First-principles data

## Nb4SnC2P in P-6m2
GGA-PBEsol results
calculated electronic band gap: 0.00 eV

## monoclinic Na2NiO4Pb in P2/m, neutral H interstitial (H_i), simulation box of 32 atoms
r²SCAN results
total magnetization of the cell: 8.944 μB
highest spin moment of any atom: 1.683 μB